Formula  Space group  Functional  Result
Ba2YNpO6  C2/m  HSE06 hybrid DFT  calculated E_g (direct) 3.09 eV
K2Pb2Ti2O7  P-3  HSE06 hybrid DFT  calculated E_g (direct) 4.46 eV; calculated E_g (with SOC) 4.00 eV; calculated lowest direct energy gap with spin–orbit effects 4.12 eV
Na2CdSiS4  I-4  HSE06 hybrid DFT  calculated E_g (direct) 4.07 eV; calculated E_g (with SOC) 3.79 eV
Ra2LaSbO6  Fm-3m  HSE06 hybrid DFT  calculated E_g (direct) 5.47 eV; calculated E_g (with SOC) 5.47 eV; calculated lowest direct energy gap with spin–orbit effects 5.47 eV
La2InGaO6  P2_1/c  HSE06 hybrid DFT  calculated E_g (direct) 4.89 eV; calculated E_g (with SOC) 4.89 eV
PbZnP2O7  P21/c  HSE06 hybrid DFT  calculated E_g (direct) 5.86 eV; calculated E_g (with SOC) 5.33 eV; calculated lowest direct energy gap with spin–orbit effects 5.35 eV
MgCdSe2  R3m  HSE06 hybrid DFT  calculated E_g (direct) 2.31 eV; calculated E_g (with SOC) 2.17 eV; calculated lowest direct energy gap with spin–orbit effects 2.17 eV
calcium zirconium oxide  P4mm  HSE06 hybrid DFT  calculated E_g (direct) 5.57 eV; calculated E_g (with SOC) 5.06 eV